{"formula": "MoO3", "sg": "P21", "xc": "r2SCAN+U", "ρ [g/cm³]": 3.98, "decomposition energy (negative if stable) [meV atom⁻¹]": 6, "observed": "MoO3 (orthorhombic, Pnma): density 4.69 g/cm³"}
{"formula": "Zn2Te7O16", "sg": "No. 5", "xc": "HSE06", "V/N [Å³/atom]": 17.1}
{"formula": "Gd8Sc8W7TeO48", "sg": "P1", "xc": "r²SCAN", "Young's modulus [GPa]": 207}
{"formula": "AuCuRbCsO2", "sg": "No. 123", "case": "temperature: 300", "xc": "Boltzmann equation in PET-MAD, on a structure that the potential relaxed and DFT didn't", "coherence fraction κC/κL at 300 K (MLIP, BTE) [%]": 20.00, "four-phonon scattering fraction for heat-carrying phonons at 300 K (BTE, MLIP) [%]": 11.0, "MLIP-BTE mean free path Λ50 at 50% thermal conductivity accumulation at 300 K [nm]": 9.7, "MLIP lattice thermal conductivity in the a direction at 300 K from the phonon BTE [W/m-K]": 0.65, "lattice thermal conductivity along the b axis at 300 K from the Boltzmann transport equation with a machine-learning potential [W/m-K]": 0.65, "κL,c(300 K) from MLIP + phonon BTE [W/m-K]": 0.82}
{"formula": "Tl2GeTe3", "sg": "No. 14", "case": "temperature: 600, bands: hse06, carriers: holes, doping: 19", "xc": "strained cells' stresses (r2SCAN+rVV10)", "longitudinal elastic constant supplied to AMSET [GPa]": 36}
{"formula": "Y4As3Se", "sg": "No. 139", "case": "(100)-oriented surface", "xc": "r²SCAN", "surface energy [J/m²]": 0.70}
{"formula": "NbMo2Al", "sg": "Fm-3m", "xc": "r²SCAN", "V/N [Å³/atom]": 15.9}
{"formula": "Cu2MgLi3Si2", "sg": "No. 115", "xc": "r²SCAN", "transparency bandwidth above the lowest plasmon energy [eV]": 0.46, "width of the photon-energy interval showing hyperbolic behaviour [eV]": 0.00, "C*": 17, "L* colour parameter": 65, "a*": -6, "CIELAB yellow-blue coordinate b*": -15}
{"formula": "rock-salt PbS", "xc": "HSE06", "total magnetic moment per atom [μB/atom]": 0.00}
{"formula": "orthorhombic TlNO3", "xc": "Meep, on r2SCAN with the gap of HSE06", "wire-grid polarizer extinction ratio at 193 nm [dB]": 26.5, "WGP transmission T (λ = 193 nm) [%]": 32}
{"formula": "MoO3·H2O", "sg": "No. 1", "xc": "r2SCAN+rVV10", "calculated bandgap energy [eV]": 2.54}
{"formula": "CuCaOI2", "sg": "No. 12", "case": "no spin", "xc": "r2SCAN+rVV10", "V/N [Å³/atom]": 26.0}
{"formula": "Ca2Mo2C3", "sg": "C2/m", "case": "(20-1) surface", "xc": "PBEsol", "surface energy [J/m²]": 1.22}
{"formula": "Al3IrHf2", "sg": "No. 40", "xc": "Meep, on r2SCAN", "contrast for dense lines and spaces on the mask [%]": 95.4, "mask's best-focus shift between two pitches [nm]": 5.4}
{"formula": "Ir2ZnTe4", "sg": "No. 227", "case": "gap: G0W0, wavelength: 365, period: 100, width: 30, height: 150", "xc": "r2SCAN+rVV10 with the gap of G0W0 from r2SCAN, with independent particles", "real part of the film's complex refractive index at 365 nm": 2.90, "thin-film extinction coefficient (k) at λ = 365 nm": 2.27}
{"formula": "SnNaBr3", "sg": "No. 161", "xc": "r2SCAN+rVV10", "enthalpy of formation [eV/atom]": -1.19}
{"formula": "SrC6Br", "sg": "No. 187", "xc": "r²SCAN", "enthalpy of formation [eV/atom]": -0.47}
{"formula": "ScRh(BO3)2", "sg": "R-3", "case": "temperature: 300, mass of: Rh, mass: 52.0", "xc": "Boltzmann equation in r2SCAN, with Rh's mass set to 52", "wave-like tunneling fraction of the lattice thermal conductivity at 300 K from the Boltzmann transport equation in r2SCAN with the mass of one element altered [%]": 1.06, "r2SCAN BTE 4ph share of heat-carrying phonon scattering at T = 300 K with mass substitution on one element [%]": 3.2, "κ-weighted median phonon MFP at 300 K with mass substitution on one element (Boltzmann transport, r2SCAN meta-GGA) [nm]": 61.2, "a-axis lattice thermal conductivity κ_lat at 300 K with mass substitution on one element (r2SCAN, phonon BTE) [W/m-K]": 30.53, "κL along b at 300 K (r2SCAN, phonon BTE, modified mass for one element) [W/m-K]": 30.53, "κL along c at 300 K (r2SCAN BTE, mass of one atomic species changed) [W/m-K]": 23.17}
{"formula": "trilayer nickelate Ni3La4O8", "xc": "r2SCAN+U", "ρ [g/cm³]": 6.87, "decomposition energy (negative if stable) [meV atom⁻¹]": 122}
{"formula": "Mg2Sb3(BF4)4F9", "sg": "P3", "xc": "r2SCAN+rVV10", "ρ [g/cm³]": 3.64, "decomposition energy (negative if stable) [meV atom⁻¹]": 16, "cohesive energy (E_coh) [eV/atom]": 4.76}
{"formula": "Al2TaO4N", "sg": "Pnma", "xc": "r²SCAN", "ρ [g/cm³]": 6.05, "decomposition energy (negative if stable) [meV atom⁻¹]": 91, "cohesive energy (E_coh) [eV/atom]": 6.71}
{"formula": "Zr2WSiS8", "sg": "P312", "xc": "r2SCAN+rVV10", "V/N [Å³/atom]": 21.4}
{"formula": "Y2BiTe3", "sg": "P-4m2", "xc": "r2SCAN, intrinsic part, bands filled at 300 K", "intrinsic spin Hall conductivity calculated with r²SCAN [ħ/e S/cm]": -118, "r²SCAN intrinsic SHC for a spin current polarized along its flow direction [ħ/e S/cm]": 228}
{"formula": "ZrTe2S", "sg": "P21/m", "xc": "r2SCAN+D4, for the best-conducting or the mean polarisation", "energy of the lowest-lying plasmon mode for the most conducting or the mean polarization [eV]": 0.63}
{"formula": "FeWGe", "sg": "No. 216", "xc": "r²SCAN", "compression modulus [GPa]": 235}
{"formula": "BaAg2S2", "sg": "Pnma", "xc": "HSE06+D3", "calculated bandgap energy [eV]": 1.45}
{"formula": "tetragonal TlF", "sg": "No. 129", "xc": "rev-vdW-DF2", "enthalpy of formation [eV/atom]": -1.77, "observed": "TlF (distorted NaCl): formation enthalpy -326 kJ/mol"}
{"formula": "PtTe5", "sg": "No. 11", "case": "wavelength: 633, thickness: 10", "xc": "r²SCAN", "CIELAB yellow-blue coordinate b*": 0.0, "C*": 1, "fraction of incident solar radiation absorbed by a flat surface [%]": 38, "daylight transmittance at a film thickness of 10 nm [%]": 23, "width of the photon-energy interval showing hyperbolic behaviour [eV]": 0.00, "polarization-dependent reflectance difference (633 nm) [points]": 29}
{"formula": "Al2MnNiAg4O8", "sg": "No. 10", "case": "temperature: 300", "xc": "Boltzmann equation in r2SCAN+U", "remark": "without scattering by spins", "r2SCAN+U direction-averaged lattice thermal conductivity κL at 300 K [W/m-K]": 25.9, "lattice thermal conductivity along the least conductive direction at 300 K (BTE, r2SCAN+U) [W/m-K]": 21.28, "κ_lat anisotropy ratio (max/min) at 300 K from BTE calculations using r2SCAN with a Hubbard U correction": 1.39}
{"formula": "ordered CuSe0.5S0.5", "sg": "No. 115", "xc": "r2SCAN+rVV10", "ρ [g/cm³]": 5.38, "decomposition energy (negative if stable) [meV atom⁻¹]": 18, "cohesive energy (E_coh) [eV/atom]": 3.74, "N(EF) [per eV per atom]": 0.80}
{"formula": "Pd5As2Se8", "sg": "No. 15", "xc": "r2SCAN+rVV10", "enthalpy of formation [eV/atom]": -0.32}
{"formula": "TiMg2O3", "sg": "No. 164", "xc": "r2SCAN+U", "V/N [Å³/atom]": 9.7}